Calculated properties

Formula	Functional	Diffusion barrier on the terrace [eV]	E_a for step descent [eV]	log10 of the number of islands per cm²	Bare area fraction of the seed at θ = 1 ML [%]	Fraction of atoms that exchange places with seed atoms [%]
Rh/Rh(100) at 630 K and 0.5 ML/s	VASP (PBE)	0.800	1.03	12.24	28.0	0.0
Ag/Ag(100) at 300 K and 0.02 ML/s	VASP (PBE)	0.447	0.585	11.89	31.1	0.0